compound  system  method  remark  result
Si(100)-(2×1), with one H on each dimer atom  reaction Si-H* + SiCl4 → Si-SiCl3* + HCl (ligand exchange on a hydrogen-ended surface), 1.18 nm² cell  transition-state theory on ωB97M-V//r2SCAN+rVV10 with a CCSD(T) cluster correction  not checked against measurements  log10 k_ads→TS (k in s⁻¹) at 300 °C -6.3; log10 k_ads→TS (k in s⁻¹) at 400 °C -3.4
polar orthorhombic (Pca21) ZrO2 with Ga on 6.25% of the cation sites and Nb on 6.25% of the cation sites  stress-free, one quasi-random Zr28Ga2Nb2O64 cell, uniform polarization reversal with the polar and spacer layers swapping roles  DFT (PBEsol)  the same calculation in r2SCAN+rVV10 missed its lab check; another path to the same state is lower; real films switch at far lower fields  intrinsic switching field from the maximum slope of the energy path, forward 11.6 MV/cm; intrinsic coercive field for backward switching, from the steepest slope of the energy path 10.2 MV/cm